{"compound": "the gas-phase reaction MoO2Br2 + Si(OH)3(Si(OH)3) → Mo(OSi(OH)3)2Br2", "system": "second reactant: a molecular model of an oxygen vacancy, which is an Si-Si bond; surface modeled: silica", "method": "ωB97X-D3(BJ)", "remark": "the new group bends back onto the metal, which a surface may not allow", "Si···Si separation in the product (cleaved bond) [Å]": 4.34, "bond order (Mayer) of the cleaved silicon–silicon bond in the reaction product": 0.00, "Si-O distance (shorter new bond in the product) [Å]": 1.63, "Si-O Mayer bond order (shorter new bond in the product)": 1.11, "Si-O distance (longer new bond in the product) [Å]": 1.64, "Si-O Mayer bond order (longer new bond in the product)": 1.14}
{"compound": "second transition state in the aqueous oxidation of the Si-Si bond of SiH(OH)-Si on an edge of a ten-atom cage cut from silicon and capped with H, as on a (100) face (a cluster model of silicon) by HO2⁻", "system": "3 further explicit waters, etchant at 1 mol/L, multistep oxidation; at this point: Si-O forms, Si-Si breaks, O-O breaks and H transfer", "method": "B3LYP-D4/C-PCM", "Si(central)–Si(leaving) bond length [Å]": 2.520, "imaginary-mode frequency ν_i (magnitude) [cm⁻¹]": 251}
{"compound": "gas-phase oxidative addition Rh(MeCp) + Si2H6 → Rh(MeCp)(SiH3)2", "method": "ωB97X-D3(BJ)", "Si···Si separation in the product (cleaved bond) [Å]": 2.92, "bond order (Mayer) of the cleaved silicon–silicon bond in the reaction product": 0.20, "Rh-Si distance (shorter new bond in the product) [Å]": 2.31, "Rh-Si Mayer bond order (shorter new bond in the product)": 0.87, "Rh-Si distance (longer new bond in the product) [Å]": 2.32, "Rh-Si Mayer bond order (longer new bond in the product)": 0.86}
{"compound": "the gas-phase silylation SiHCl3 + Si2Cl6 → SiHCl2SiCl3 + SiCl4", "method": "ωB97X-D3(BJ)", "Si-Si distance (new bond in the first product) [Å]": 2.31, "Si-Si Mayer bond order (new bond in the first product)": 0.90, "net atomic charge on the first product's reaction-site Si from Hirshfeld population analysis [e]": 0.25, "d(Si–Cl) of the new bond in the second product [Å]": 2.02, "Mayer bond order of the new Si-Cl bond in the second product": 1.25, "Hirshfeld atomic charge of Si in the second reaction product [e]": 0.34}